Simulation summary

- Y4C5 (space group P2/m), face: (0 1 2): r2SCAN meta-GGA proportion of the equilibrium crystal habit covered by {012} faces 43 %